First-principles data

According to binary-encounter-Bethe (BEB) theory on Hartree-Fock orbitals with an ωB97M-V threshold, gaseous Si(OEt) (name: ethoxosilicon) (remark: not checked against measurements) has a total electron-impact ionization cross section at 50 eV of 10.0 Å², a total electron-impact ionization cross section at 70 eV of 10.4 Å², a total electron-impact ionization cross section at 100 eV of 10.0 Å², a total electron-impact ionization cross section at 200 eV of 7.82 Å², a total electron-impact ionization cross section at 500 eV of 4.55 Å² and a total electron-impact ionization cross section at 1000 eV of 2.75 Å². According to binary-encounter-Bethe (BEB) theory on Hartree-Fock orbitals with an ωB97M-V threshold, gaseous GeMe3(NC4H8) (name: trimethyl(pyrrolidino)germane) (remark: not checked against measurements) has a total electron-impact ionization cross section at 50 eV of 22.9 Å², a total electron-impact ionization cross section at 70 eV of 24.3 Å², a total electron-impact ionization cross section at 100 eV of 23.6 Å², a total electron-impact ionization cross section at 200 eV of 18.5 Å², a total electron-impact ionization cross section at 500 eV of 10.8 Å² and a total electron-impact ionization cross section at 1000 eV of 6.50 Å². According to binary-encounter-Bethe (BEB) theory on Hartree-Fock orbitals with an ωB97M-V threshold, gaseous WCp(CO) (name: carbonyl(cyclopentadienyl)tungsten) (remark: not checked against measurements; Hartree-Fock's electronic state may differ from DFT's; a ground state's spin is unsure) has a total electron-impact ionization cross section at 50 eV of 17.3 Å², a total electron-impact ionization cross section at 70 eV of 18.3 Å², a total electron-impact ionization cross section at 100 eV of 17.9 Å², a total electron-impact ionization cross section at 200 eV of 14.3 Å², a total electron-impact ionization cross section at 500 eV of 8.45 Å² and a total electron-impact ionization cross section at 1000 eV of 5.15 Å². According to binary-encounter-Bethe (BEB) theory on Hartree-Fock orbitals with an ωB97M-V threshold, gaseous TaMe2 (name: dimethyltantalum) (remark: not checked against measurements; Hartree-Fock's electronic state may differ from DFT's) has a total electron-impact ionization cross section at 50 eV of 12.1 Å², a total electron-impact ionization cross section at 70 eV of 12.3 Å², a total electron-impact ionization cross section at 100 eV of 11.6 Å², a total electron-impact ionization cross section at 200 eV of 8.87 Å², a total electron-impact ionization cross section at 500 eV of 5.09 Å² and a total electron-impact ionization cross section at 1000 eV of 3.06 Å². At the binary-encounter-Bethe (BEB) theory on Hartree-Fock orbitals with an ωB97M-V threshold level, gaseous W(NH3) (name: amminetungsten) (remark: not checked against measurements; Hartree-Fock's electronic state may differ from DFT's) shows a total electron-impact ionization cross section at 50 eV of 10.5 Å², a total electron-impact ionization cross section at 70 eV of 10.3 Å², a total electron-impact ionization cross section at 100 eV of 9.59 Å², a total electron-impact ionization cross section at 200 eV of 7.25 Å², a total electron-impact ionization cross section at 500 eV of 4.14 Å² and a total electron-impact ionization cross section at 1000 eV of 2.49 Å². At the binary-encounter-Bethe (BEB) theory on Hartree-Fock orbitals with an ωB97M-V threshold level, gaseous Mg(allyl) (name: (allyl)magnesium) (remark: not checked against measurements) shows a total electron-impact ionization cross section at 50 eV of 11.0 Å², a total electron-impact ionization cross section at 70 eV of 11.0 Å², a total electron-impact ionization cross section at 100 eV of 10.3 Å², a total electron-impact ionization cross section at 200 eV of 7.69 Å², a total electron-impact ionization cross section at 500 eV of 4.34 Å² and a total electron-impact ionization cross section at 1000 eV of 2.59 Å². At the binary-encounter-Bethe (BEB) theory on Hartree-Fock orbitals with an ωB97M-V threshold level, gaseous P(OMe)2 (name: dimethoxophosphorus) (remark: not checked against measurements) shows a total electron-impact ionization cross section at 50 eV of 10.4 Å², a total electron-impact ionization cross section at 70 eV of 11.3 Å², a total electron-impact ionization cross section at 100 eV of 11.2 Å², a total electron-impact ionization cross section at 200 eV of 9.17 Å², a total electron-impact ionization cross section at 500 eV of 5.50 Å² and a total electron-impact ionization cross section at 1000 eV of 3.36 Å². At the binary-encounter-Bethe (BEB) theory on Hartree-Fock orbitals with an ωB97M-V threshold level, gaseous AlMe2(NH3) (name: amminedimethylaluminium) (remark: not checked against measurements) shows a total electron-impact ionization cross section at 50 eV of 13.1 Å², a total electron-impact ionization cross section at 70 eV of 13.3 Å², a total electron-impact ionization cross section at 100 eV of 12.5 Å², a total electron-impact ionization cross section at 200 eV of 9.51 Å², a total electron-impact ionization cross section at 500 eV of 5.40 Å² and a total electron-impact ionization cross section at 1000 eV of 3.23 Å². According to binary-encounter-Bethe (BEB) theory on Hartree-Fock orbitals with an ωB97M-V threshold, gaseous Hf(OH)3 (name: trihydroxohafnium) (remark: not checked against measurements; Hartree-Fock's electronic state may differ from DFT's) has a total electron-impact ionization cross section at 50 eV of 8.86 Å², a total electron-impact ionization cross section at 70 eV of 9.63 Å², a total electron-impact ionization cross section at 100 eV of 9.66 Å², a total electron-impact ionization cross section at 200 eV of 8.09 Å², a total electron-impact ionization cross section at 500 eV of 4.98 Å² and a total electron-impact ionization cross section at 1000 eV of 3.08 Å². At the binary-encounter-Bethe (BEB) theory on Hartree-Fock orbitals with an ωB97M-V threshold level, gaseous Ru(EtCp)(CO)2 (name: dicarbonyl(ethylcyclopentadienyl)ruthenium) (remark: not checked against measurements; Hartree-Fock's electronic state may differ from DFT's) shows a total electron-impact ionization cross section at 50 eV of 23.1 Å², a total electron-impact ionization cross section at 70 eV of 25.1 Å², a total electron-impact ionization cross section at 100 eV of 24.9 Å², a total electron-impact ionization cross section at 200 eV of 20.4 Å², a total electron-impact ionization cross section at 500 eV of 12.3 Å² and a total electron-impact ionization cross section at 1000 eV of 7.54 Å². According to binary-encounter-Bethe (BEB) theory on Hartree-Fock orbitals with an ωB97M-V threshold, gaseous Al(vinyl)2 (name: divinylaluminium) (remark: not checked against measurements) has a total electron-impact ionization cross section at 50 eV of 13.1 Å², a total electron-impact ionization cross section at 70 eV of 13.3 Å², a total electron-impact ionization cross section at 100 eV of 12.6 Å², a total electron-impact ionization cross section at 200 eV of 9.61 Å², a total electron-impact ionization cross section at 500 eV of 5.47 Å² and a total electron-impact ionization cross section at 1000 eV of 3.28 Å². At the binary-encounter-Bethe (BEB) theory on Hartree-Fock orbitals with an ωB97M-V threshold level, gaseous HfCl(NMe2) (name: chloro(dimethylamido)hafnium) (remark: not checked against measurements; Hartree-Fock's electronic state may differ from DFT's; the spin-orbit correction may lower a closed shell slightly too much) shows a total electron-impact ionization cross section at 50 eV of 15.3 Å², a total electron-impact ionization cross section at 70 eV of 15.8 Å², a total electron-impact ionization cross section at 100 eV of 15.1 Å², a total electron-impact ionization cross section at 200 eV of 11.7 Å², a total electron-impact ionization cross section at 500 eV of 6.78 Å² and a total electron-impact ionization cross section at 1000 eV of 4.09 Å². At the binary-encounter-Bethe (BEB) theory on Hartree-Fock orbitals with an ωB97M-V threshold level, gaseous Sc(OH)2 (name: dihydroxoscandium) (remark: not checked against measurements; Hartree-Fock's electronic state may differ from DFT's) shows a total electron-impact ionization cross section at 50 eV of 7.18 Å², a total electron-impact ionization cross section at 70 eV of 7.58 Å², a total electron-impact ionization cross section at 100 eV of 7.48 Å², a total electron-impact ionization cross section at 200 eV of 6.15 Å², a total electron-impact ionization cross section at 500 eV of 3.75 Å² and a total electron-impact ionization cross section at 1000 eV of 2.32 Å². According to binary-encounter-Bethe (BEB) theory on Hartree-Fock orbitals with an ωB97M-V threshold, gaseous Bi(SH)2 (name: bis(sulfanyl)bismuth) (remark: not checked against measurements) has a total electron-impact ionization cross section at 50 eV of 13.0 Å², a total electron-impact ionization cross section at 70 eV of 12.9 Å², a total electron-impact ionization cross section at 100 eV of 11.8 Å², a total electron-impact ionization cross section at 200 eV of 8.60 Å², a total electron-impact ionization cross section at 500 eV of 4.72 Å² and a total electron-impact ionization cross section at 1000 eV of 2.78 Å². According to binary-encounter-Bethe (BEB) theory on Hartree-Fock orbitals with an ωB97M-V threshold, gaseous AsHPh (name: hydrido(phenyl)arsenic) (remark: not checked against measurements) has a total electron-impact ionization cross section at 50 eV of 15.8 Å², a total electron-impact ionization cross section at 70 eV of 16.5 Å², a total electron-impact ionization cross section at 100 eV of 15.8 Å², a total electron-impact ionization cross section at 200 eV of 12.3 Å², a total electron-impact ionization cross section at 500 eV of 7.08 Å² and a total electron-impact ionization cross section at 1000 eV of 4.26 Å². According to binary-encounter-Bethe (BEB) theory on Hartree-Fock orbitals with an ωB97M-V threshold, gaseous Ir(acac)2 (name: bis(acetylacetonato)iridium) (remark: not checked against measurements; Hartree-Fock's electronic state may differ from DFT's) has a total electron-impact ionization cross section at 50 eV of 31.1 Å², a total electron-impact ionization cross section at 70 eV of 33.7 Å², a total electron-impact ionization cross section at 100 eV of 33.5 Å², a total electron-impact ionization cross section at 200 eV of 27.5 Å², a total electron-impact ionization cross section at 500 eV of 16.6 Å² and a total electron-impact ionization cross section at 1000 eV of 10.2 Å². According to binary-encounter-Bethe (BEB) theory on Hartree-Fock orbitals with an ωB97M-V threshold, gaseous GeMe2I (name: iododimethylgermanium) (remark: not checked against measurements) has a total electron-impact ionization cross section at 50 eV of 14.6 Å², a total electron-impact ionization cross section at 70 eV of 14.7 Å², a total electron-impact ionization cross section at 100 eV of 13.7 Å², a total electron-impact ionization cross section at 200 eV of 10.2 Å², a total electron-impact ionization cross section at 500 eV of 5.68 Å² and a total electron-impact ionization cross section at 1000 eV of 3.38 Å². According to binary-encounter-Bethe (BEB) theory on Hartree-Fock orbitals with an ωB97M-V threshold, gaseous HfCpF (name: (cyclopentadienyl)fluorohafnium) (remark: not checked against measurements; its ionization threshold is unsure; Hartree-Fock's electronic state may differ from DFT's; spin-contaminated) has a total electron-impact ionization cross section at 50 eV of 15.3 Å², a total electron-impact ionization cross section at 70 eV of 16.1 Å², a total electron-impact ionization cross section at 100 eV of 15.7 Å², a total electron-impact ionization cross section at 200 eV of 12.5 Å², a total electron-impact ionization cross section at 500 eV of 7.44 Å² and a total electron-impact ionization cross section at 1000 eV of 4.54 Å². According to binary-encounter-Bethe (BEB) theory on Hartree-Fock orbitals with an ωB97M-V threshold, gaseous MoCp(NH2)2 (name: diamido(cyclopentadienyl)molybdenum) (remark: not checked against measurements; Hartree-Fock's electronic state may differ from DFT's; a ground state's spin is unsure) has a total electron-impact ionization cross section at 50 eV of 19.9 Å², a total electron-impact ionization cross section at 70 eV of 21.1 Å², a total electron-impact ionization cross section at 100 eV of 20.6 Å², a total electron-impact ionization cross section at 200 eV of 16.4 Å², a total electron-impact ionization cross section at 500 eV of 9.70 Å² and a total electron-impact ionization cross section at 1000 eV of 5.89 Å². At the binary-encounter-Bethe (BEB) theory on Hartree-Fock orbitals with an ωB97M-V threshold level, gaseous MoI (name: molybdenum monoiodide) (remark: not checked against measurements; its ionization threshold is unsure; Hartree-Fock's electronic state may differ from DFT's) shows a total electron-impact ionization cross section at 50 eV of 12.1 Å², a total electron-impact ionization cross section at 70 eV of 11.8 Å², a total electron-impact ionization cross section at 100 eV of 10.9 Å², a total electron-impact ionization cross section at 200 eV of 8.06 Å², a total electron-impact ionization cross section at 500 eV of 4.52 Å² and a total electron-impact ionization cross section at 1000 eV of 2.69 Å². According to binary-encounter-Bethe (BEB) theory on Hartree-Fock orbitals with an ωB97M-V threshold, gaseous Ni(CNMe) (name: (methyl isocyanide)nickel) (remark: not checked against measurements; its ionization threshold is unsure; Hartree-Fock's electronic state may differ from DFT's) has a total electron-impact ionization cross section at 50 eV of 8.03 Å², a total electron-impact ionization cross section at 70 eV of 8.84 Å², a total electron-impact ionization cross section at 100 eV of 9.03 Å², a total electron-impact ionization cross section at 200 eV of 7.92 Å², a total electron-impact ionization cross section at 500 eV of 5.18 Å² and a total electron-impact ionization cross section at 1000 eV of 3.30 Å². At the binary-encounter-Bethe (BEB) theory on Hartree-Fock orbitals with an ωB97M-V threshold level, gaseous ZrClI (name: chloroiodozirconium) (remark: not checked against measurements; its ionization threshold is unsure; Hartree-Fock's electronic state may differ from DFT's) shows a total electron-impact ionization cross section at 50 eV of 13.2 Å², a total electron-impact ionization cross section at 70 eV of 13.2 Å², a total electron-impact ionization cross section at 100 eV of 12.2 Å², a total electron-impact ionization cross section at 200 eV of 9.13 Å², a total electron-impact ionization cross section at 500 eV of 5.13 Å² and a total electron-impact ionization cross section at 1000 eV of 3.05 Å². At the binary-encounter-Bethe (BEB) theory on Hartree-Fock orbitals with an ωB97M-V threshold level, gaseous CdMe (name: methylcadmium) (remark: not checked against measurements) shows a total electron-impact ionization cross section at 50 eV of 7.61 Å², a total electron-impact ionization cross section at 70 eV of 7.88 Å², a total electron-impact ionization cross section at 100 eV of 7.60 Å², a total electron-impact ionization cross section at 200 eV of 6.13 Å², a total electron-impact ionization cross section at 500 eV of 3.72 Å² and a total electron-impact ionization cross section at 1000 eV of 2.30 Å². At the binary-encounter-Bethe (BEB) theory on Hartree-Fock orbitals with an ωB97M-V threshold level, gaseous Ge(allyl)2 (name: bis(allyl)germanium) (remark: not checked against measurements) shows a total electron-impact ionization cross section at 50 eV of 18.0 Å², a total electron-impact ionization cross section at 70 eV of 18.7 Å², a total electron-impact ionization cross section at 100 eV of 17.8 Å², a total electron-impact ionization cross section at 200 eV of 13.7 Å², a total electron-impact ionization cross section at 500 eV of 7.89 Å² and a total electron-impact ionization cross section at 1000 eV of 4.74 Å². According to binary-encounter-Bethe (BEB) theory on Hartree-Fock orbitals with an ωB97M-V threshold, gaseous YI (name: yttrium monoiodide) (remark: not checked against measurements; Hartree-Fock's electronic state may differ from DFT's) has a total electron-impact ionization cross section at 50 eV of 11.9 Å², a total electron-impact ionization cross section at 70 eV of 11.2 Å², a total electron-impact ionization cross section at 100 eV of 10.0 Å², a total electron-impact ionization cross section at 200 eV of 7.14 Å², a total electron-impact ionization cross section at 500 eV of 3.88 Å² and a total electron-impact ionization cross section at 1000 eV of 2.28 Å². At the binary-encounter-Bethe (BEB) theory on Hartree-Fock orbitals with an ωB97M-V threshold level, gaseous Rh(C2H4) (name: (ethylene)rhodium) (remark: not checked against measurements; Hartree-Fock's electronic state may differ from DFT's) shows a total electron-impact ionization cross section at 50 eV of 11.8 Å², a total electron-impact ionization cross section at 70 eV of 12.3 Å², a total electron-impact ionization cross section at 100 eV of 11.9 Å², a total electron-impact ionization cross section at 200 eV of 9.57 Å², a total electron-impact ionization cross section at 500 eV of 5.69 Å² and a total electron-impact ionization cross section at 1000 eV of 3.47 Å². At the binary-encounter-Bethe (BEB) theory on Hartree-Fock orbitals with an ωB97M-V threshold level, gaseous MoO(Me-amd)2 (name: bis(N,N'-dimethylacetamidinato)oxomolybdenum) (remark: not checked against measurements; Hartree-Fock's electronic state may differ from DFT's) shows a total electron-impact ionization cross section at 50 eV of 31.5 Å², a total electron-impact ionization cross section at 70 eV of 33.9 Å², a total electron-impact ionization cross section at 100 eV of 33.5 Å², a total electron-impact ionization cross section at 200 eV of 27.2 Å², a total electron-impact ionization cross section at 500 eV of 16.2 Å² and a total electron-impact ionization cross section at 1000 eV of 9.88 Å². According to binary-encounter-Bethe (BEB) theory on Hartree-Fock orbitals with an ωB97M-V threshold, gaseous YCp (name: (cyclopentadienyl)yttrium) (remark: not checked against measurements; Hartree-Fock's electronic state may differ from DFT's; a ground state's spin is unsure) has a total electron-impact ionization cross section at 50 eV of 16.6 Å², a total electron-impact ionization cross section at 70 eV of 16.6 Å², a total electron-impact ionization cross section at 100 eV of 15.6 Å², a total electron-impact ionization cross section at 200 eV of 11.8 Å², a total electron-impact ionization cross section at 500 eV of 6.77 Å² and a total electron-impact ionization cross section at 1000 eV of 4.07 Å². At the binary-encounter-Bethe (BEB) theory on Hartree-Fock orbitals with an ωB97M-V threshold level, gaseous Ag(dmae) (name: (2-dimethylaminoethoxo)silver) (remark: not checked against measurements; Hartree-Fock's electronic state may differ from DFT's) shows a total electron-impact ionization cross section at 50 eV of 18.1 Å², a total electron-impact ionization cross section at 70 eV of 19.6 Å², a total electron-impact ionization cross section at 100 eV of 19.6 Å², a total electron-impact ionization cross section at 200 eV of 16.2 Å², a total electron-impact ionization cross section at 500 eV of 9.85 Å² and a total electron-impact ionization cross section at 1000 eV of 6.06 Å². At the binary-encounter-Bethe (BEB) theory on Hartree-Fock orbitals with an ωB97M-V threshold level, gaseous Rh(EtCp)(cod) (name: (1,5-cyclooctadiene)(ethylcyclopentadienyl)rhodium) (remark: not checked against measurements; Hartree-Fock's electronic state may differ from DFT's) shows a total electron-impact ionization cross section at 50 eV of 38.2 Å², a total electron-impact ionization cross section at 70 eV of 40.6 Å², a total electron-impact ionization cross section at 100 eV of 39.6 Å², a total electron-impact ionization cross section at 200 eV of 31.6 Å², a total electron-impact ionization cross section at 500 eV of 18.6 Å² and a total electron-impact ionization cross section at 1000 eV of 11.3 Å². At the binary-encounter-Bethe (BEB) theory on Hartree-Fock orbitals with an ωB97M-V threshold level, gaseous GaEt2 (name: diethylgallium) (remark: not checked against measurements) shows a total electron-impact ionization cross section at 50 eV of 14.1 Å², a total electron-impact ionization cross section at 70 eV of 14.8 Å², a total electron-impact ionization cross section at 100 eV of 14.3 Å², a total electron-impact ionization cross section at 200 eV of 11.3 Å², a total electron-impact ionization cross section at 500 eV of 6.73 Å² and a total electron-impact ionization cross section at 1000 eV of 4.15 Å². At the binary-encounter-Bethe (BEB) theory on Hartree-Fock orbitals with an ωB97M-V threshold level, gaseous Ta(SH) (name: (sulfanyl)tantalum) (remark: not checked against measurements; Hartree-Fock's electronic state may differ from DFT's; a ground state's spin is unsure) shows a total electron-impact ionization cross section at 50 eV of 9.97 Å², a total electron-impact ionization cross section at 70 eV of 9.84 Å², a total electron-impact ionization cross section at 100 eV of 9.09 Å², a total electron-impact ionization cross section at 200 eV of 6.76 Å², a total electron-impact ionization cross section at 500 eV of 3.80 Å² and a total electron-impact ionization cross section at 1000 eV of 2.27 Å².